Calculated properties

Compound & Symmetry & System & Method & Work function [eV] \\
\hline
ThBaSb$_2$ (11$\bar{2}$0) surface & R$\bar{3}$m & 11.5 Å film & PBEsol & 3.5 \\
Co2Si3 & - & (0001) film, about 9 Å thick, with Ge for the outermost Si & r2SCAN & 4.8 \\